Simulation summary

A (001) slab of monoclinic Ge6Si in C2/m (9.2 Å film, hydrogen-capped) was studied in LDA (remark: doubtful: it includes the strain energy of another functional's geometry), where its excess energy per unit surface area vs. the bulk and free H2 molecules equals 0.131 J/m^2.
Within r²SCAN+rVV10, a (11-20) slab of rhombohedral SnGe3 in R3m (8.3 Å film, hydrogen-capped) (remark: doubtful: it includes the strain energy of another functional's geometry) is found to have an excess energy per unit surface area vs. the bulk and free H2 molecules of 0.437 J/m^2.
A (11-20) slab of wurtzite SiGe (9.9 Å film, hydrogen-capped) was studied in MS2 (remark: doubtful: it includes the strain energy of another functional's geometry), where its excess energy per unit surface area vs. the bulk and free H2 molecules equals 0.144 J/m^2.
A (10-10) slab of 4H-Ge in P63/mmc (13.9 Å film, hydrogen-capped) was studied in rev-vdW-DF2 (remark: doubtful: it includes the strain energy of another functional's geometry), where its excess energy per unit surface area vs. the bulk and free H2 molecules equals 0.541 J/m^2.
Within LDA, a (100) slab of orthorhombic GeSi5 in Imm2 (3.9 Å film, hydrogen-capped) (remark: doubtful: it includes the strain energy of another functional's geometry) is found to have an excess energy per unit surface area vs. the bulk and free H2 molecules of 0.129 J/m^2.
Within GGA-PBE, the (010) surface of SnSi2Ge3 in Cm (6.1 Å film, hydrogen-capped) (remark: doubtful: it includes the strain energy of another functional's geometry) is found to have an excess energy per unit surface area vs. the bulk and free H2 molecules of 0.250 J/m^2.
A (001) slab of monoclinic Si in C2/m (4.7 Å film, hydrogen-capped) was studied in PET-OMAD-S (machine-learned potential), where its excess energy per unit surface area vs. the bulk and free H2 molecules equals 0.015 J/m^2.
Within rSCAN, a (110) slab of diamond (C) (5.1 Å film, hydrogen-capped) (remark: doubtful: it includes the strain energy of another functional's geometry) is found to have an excess energy per unit surface area vs. the bulk and free H2 molecules of -0.900 J/m^2.
A (110) slab of 3C-SiC in F-43m (4.6 Å film, hydrogen-capped) was studied in PBE+D3(BJ) (remark: doubtful: it includes the strain energy of another functional's geometry), where its excess energy per unit surface area vs. the bulk and free H2 molecules equals 0.214 J/m^2.
The (100) surface of Ge2Si in I-4m2 (6.0 Å film, hydrogen-capped) was studied in GGA-PBE, where its excess energy per unit surface area vs. the bulk and free H2 molecules equals 0.267 J/m^2.
Within LDA, a (11-20) slab of rhombohedral SnGe in R-3m (8.6 Å film, hydrogen-capped) (remark: doubtful: it includes the strain energy of another functional's geometry) is found to have an excess energy per unit surface area vs. the bulk and free H2 molecules of 0.248 J/m^2.
A (11-20) slab of trigonal SiSn in P3m1 (6.4 Å film, hydrogen-capped) was studied in SevenNet-0 (machine-learned potential), where its excess energy per unit surface area vs. the bulk and free H2 molecules equals 0.092 J/m^2.
Within MACE-MPA-0 (machine-learned potential), a (110) slab of monoclinic SnSi3 in C2/m (7.7 Å film, hydrogen-capped) is found to have an excess energy per unit surface area vs. the bulk and free H2 molecules of 0.158 J/m^2.
Within GGA-PBEsol, a (0001) slab of lonsdaleite-type Sn (3.8 Å film, hydrogen-capped) is found to have an excess energy per unit surface area vs. the bulk and free H2 molecules of 0.336 J/m^2.
Within MACE-MPA-0 (machine-learned potential), the (11-20) surface of SnSiGe2 in P3m1 (8.2 Å film, hydrogen-capped) is found to have an excess energy per unit surface area vs. the bulk and free H2 molecules of 0.257 J/m^2.